DFT results

As1 Au1 Ba1 Sr1 [F-43m, no. 216] was studied in r2SCAN+rVV10, where its B/G equals 1.79, its longitudinal acoustic velocity equals 3.33 km s⁻¹, its transverse sound velocity equals 1.89 km s⁻¹, its Debye velocity equals 2.10 km s⁻¹, its Debye temperature TD equals 203 K and its minimum lattice thermal conductivity equals 0.42 W/(m K).
Within r2SCAN, Ca5 N6 Ti2 [C2/c, no. 15] is found to have a mean atomic volume of 16.0 Å³/atom.
Within r2SCAN+rVV10, Br1 Cl1 O1 Tl4 [P2₁/m, no. 11] is found to have a Vzz at the O nucleus of -0.50 ×10²¹ V/m², a (Vxx − Vyy)/Vzz at the O site of 0.01, a size of the O NMR quadrupolar coupling CQ of 0.311 MHz, a highest NQR transition frequency for O of 0.093 MHz, a Vzz at the Br nucleus of -5.37 ×10²¹ V/m² and a (Vxx − Vyy)/Vzz at the Br site of 0.63.
Ag2 Fe1 Pd8 [C2/m, no. 12] was studied in r2SCAN, where its local magnetic moment on Fe equals 3.63 μB.
BaMgRu2O8 [P-3] was studied in r2SCAN, where its bulk modulus K equals 24 GPa.
Ga8 Pd2 Pt3 [Cmmm, no. 65] was studied in r2SCAN, where its average Bader volume of Pd equals 19.4 Å^3, its average Bader volume of Pt equals 21.0 Å^3 and its average Bader volume of Ga equals 14.2 Å^3.
YPd2In [P63/mmc] was studied in r2SCAN, where its 450 nm reflectance equals 37 %, its 550 nm reflectance equals 38 %, its 633 nm reflectance equals 58 % and its 650 nm reflectance equals 63 %.
H2 Li3 O9 P2 V1 [C2/m, no. 12] was studied in r2SCAN+U shifted to the HSE06 gap, where its long-wavelength limit of the optical refractive index n∞ equals 1.63, its optical permittivity ε_opt equals 2.67, its n(589 nm) equals 1.65, its double refraction at long wavelengths equals 0.035, its birefringence at a wavelength of 589 nm equals 0.039 and its V-number equals 47.
Within r2SCAN+U, SrNi(PO4)2 [C2/m] is found to have a size of the Ni NMR quadrupolar coupling CQ of 3.93 MHz, a highest NQR transition frequency for Ni of 2.17 MHz, a Vzz at the P nucleus of -2.49 ×10²¹ V/m² and a (Vxx − Vyy)/Vzz at the P site of 0.23.
Al1 Au8 In2 [C2/m, no. 12] was studied in r2SCAN, where its real part of the dielectric function at 633 nm equals -19 and its imaginary permittivity ε″ at 633 nm equals 12.
Within r2SCAN+rVV10, Ce1 La1 Se4 Tl2 [P2/m, no. 10] is found to have a formation energy relative to the convex hull of 0.0 meV atom⁻¹, a cohesive energy of 4.62 eV per atom and a crystal density of 6.65 g cm⁻³.
Within r2SCAN, Zn4OS3 [P-43m] is found to have an average Bader volume of Zn of 12.4 Å^3, an average Bader volume of O of 14.6 Å^3 and an average Bader volume of S of 24.9 Å^3.
Ca1 O6 Rh1 Te1 [P312, no. 149] was studied in r2SCAN, where its O 2p orbital occupancy per atom equals 5.0 and its band center ε_2p − E_VBM of occupied O states equals -3.58 eV.
Within r2SCAN+U, Ba3 Fe2 O9 Y1 [P-3m1, no. 164] is found to have an O 2p orbital occupancy per atom of 5.1 and an O 2p-band center vs. EF (occupied states) of -2.03 eV.
Within r2SCAN+rVV10, BaLaCuTeSeS [Pnma] is found to have a band center ε_4p − E_VBM of occupied Se states of -2.71 eV, a S 3p orbital occupancy per atom of 5.0 and a band center ε_3p − E_VBM of occupied S states of -2.85 eV.
Ba1 In3 Pd2 [Cmcm, no. 63] was studied in r2SCAN, where its Fermi-level density of states equals 0.50 per eV per atom.
Co1 Mg3 O4 [Cmmm, no. 65] was studied in r2SCAN+U, where its θCW equals 37 K.
Within r2SCAN shifted to the HSE06 gap, Ba1 F8 Hg2 [C2, no. 5] is found to have a long-wavelength limit of the optical refractive index n∞ of 1.84, an optical permittivity ε_opt of 3.39, a n(589 nm) of 2.04, a double refraction at long wavelengths of 0.406, a birefringence at a wavelength of 589 nm of 0.682 and a direct optical absorption onset E_onset at 1 μm⁻¹ of 2.32 eV.
Within r2SCAN, ScMoNi6 [Pmm2] is found to have a G of 78.4 GPa, an elastic modulus of 208 GPa, a Poisson's ratio σ of 0.33, a crystal density of 8.56 g cm⁻³, a bulk modulus (K) of 200 GPa and a universal elastic anisotropy index of 0.19.
Ge3 La1 Mn1 [I4mm, no. 107] was studied in r2SCAN, where its mean Mn spin moment together with the spin it induces in its surroundings equals 2.44 μB.
LaCu4Au8 [I4/mmm] was studied in r2SCAN, where its Im ε_inter at ħω = 3 eV equals 11 and its Im ε_inter at ħω = 5 eV equals 5.2.
Within r2SCAN+U, Co1 La5 O16 Re3 [P-1, no. 2] is found to have a B/G of 2.53, a longitudinal acoustic velocity of 5.36 km s⁻¹, a transverse sound velocity of 2.73 km s⁻¹, a Debye velocity of 3.05 km s⁻¹, a Debye temperature TD of 387 K and a minimum lattice thermal conductivity of 1.1 W/(m K).
Within r2SCAN, Au1 La2 Zn1 [Pmma, no. 51] is found to have an absorption cross section per particle volume (C_abs/V) for a small sphere immersed in water, 400 to 700 nm of 25 μm²/μm³ and an absorption cross section per particle volume (C_abs/V) for a small sphere immersed in water, 700 to 1350 nm of 5.9 μm²/μm³.
Within r2SCAN, Ba1 Ir2 Sr1 [Amm2, no. 38] is found to have a lightness in the CIE L*a*b* color space of 70, an a* of -1, a b* of 0.00 and a C*ab of 1.
Within r2SCAN, Cu2AgZn [Pmmn] is found to have a Cu 3d orbital occupancy per atom of 9.8, a Cu 3d-band center vs. EF (occupied states) of -2.95 eV, an Ag 4d orbital occupancy per atom of 9.8, an Ag 4d-band center vs. EF (occupied states) of -5.45 eV, a Zn 3d orbital occupancy per atom of 10 and a Zn 3d-band center vs. EF (occupied states) of -7.69 eV.
La2FeCuN [P4/mmm] was studied in r2SCAN, where its La 5d projected DOS at the Fermi level (states/eV per La atom) equals 0.89, its La 4f projected DOS at the Fermi level (states/eV per La atom) equals 0.12, its Fe 3d projected DOS at the Fermi level (states/eV per Fe atom) equals 0.43, its Cu 3d projected DOS at the Fermi level (states/eV per Cu atom) equals 0.12 and its N 2p projected DOS at the Fermi level (states/eV per N atom) equals 0.054.
TaPd6Cu [P4/mmm] was studied in r2SCAN, where its plasma frequency ωp equals 4.33 eV, its √⟨v_F²⟩ equals 3.94 ×10⁵ m/s, its λ × ρ0 equals 11.8 ×10⁻¹⁶ Ω m², its min. plasma freq. equals 3.27 eV, its largest intraband plasma frequency equals 4.77 eV and its ρ × λ (best axis) equals 10.5 ×10⁻¹⁶ Ω m².
Pa1 Te6 Tl3 U2 [C2/m, no. 12] was studied in r2SCAN+rVV10, where its heat of formation equals -0.80 eV per atom.
Cr1 P2 Rb1 S2 Se5 [C2, no. 5] was studied in r2SCAN+rVV10 shifted to the HSE06 gap, where its long-wavelength limit of the optical refractive index n∞ equals 2.47, its optical permittivity ε_opt equals 6.09, its n(589 nm) equals 2.71, its double refraction at long wavelengths equals 0.233, its birefringence at a wavelength of 589 nm equals 0.354 and its direct optical absorption onset E_onset at 1 μm⁻¹ equals 2.59 eV.
Np-237 Moessbauer spectrometry of Cl8 Li1 Np1 Sn2 [P-1, no. 2] was studied in r2SCAN, where its neptunium isomer shift referenced to NpAl₂ equals 31 mm/s.
Within r2SCAN+rVV10, Ba8As5Cl [I-4] is found to have a dNN(Ba–As) of 3.22 Å and a dNN(Ba–Cl) of 3.36 Å.
Within r2SCAN, Fe3 Ir1 [P2/m, no. 10] is found to have an unscreened Drude plasma frequency ħω_p of 5.47 eV, a lowest principal unscreened plasma frequency of 5.10 eV, an energy of the lowest-lying plasmon of 14.63 eV, a −ε′/ε″ (633 nm) of 0.28, a percentage of solar radiation absorbed by an opaque slab of 36 % and a T_lum (film thickness 10 nm) of 23 %.